DFT results

* FeO(OH) (P21/c): r²SCAN+U formation energy per atom -1.5 eV atom⁻¹ [observed: Fe2O3(H2O) (phase not stated): formation enthalpy -267.2 kcal/mol (298 K)]
* ScPt₄Ga (P4/mmm): r2SCAN formation energy per atom -1.0 eV atom⁻¹
* BaMnGe (P4/nmm): PBE formation energy per atom -0.3 eV atom⁻¹
* K2CoH7 (P-42m): r2SCAN formation energy per atom -0.2 eV atom⁻¹
* CrWF6 (R-3): r²SCAN+rVV10 formation energy per atom -2.7 eV atom⁻¹
* LiV₂O₅ (P2₁/m): r²SCAN+U formation energy per atom -2.4 eV atom⁻¹
* PdSn (P2₁3): r2SCAN formation energy per atom -0.4 eV atom⁻¹
* Cs₂PdI₆ (Fm3̄m): r2SCAN formation energy per atom -0.9 eV atom⁻¹